crystal  symmetry  system  theory  remark  result
GeBi<sub>3</sub>SbTe<sub>7</sub>  P3m1  neutral Bi-on-Te antisite defect (Bi<sub>Te</sub>) (site 2 of 7), 36 atoms per supercell, pure elements as reference  rev-vdW-DF2  doubtful  formation enthalpy 1.24 eV
TiNbAl<sub>6</sub> intermetallic  C2/m  (010) face, t<sub>film</sub> = 5.8 Å  GGA-PBE  -  E<sub>surf</sub> 1.90 J/m²
GeSb<sub>2</sub>Se<sub>2</sub>Te<sub>2</sub>  R3m  sheet, 1L  PBE+rVV10L  doubtful  VBM depth below vacuum 5.83 eV
PtPdTe<sub>2</sub>Se<sub>2</sub>  Pm  neutral Te-on-Pd antisite defect (Te<sub>Pd</sub>), 24 atoms per supercell, pure elements as reference  MACE-MPA-0 (machine-learned potential)  -  formation enthalpy 1.31 eV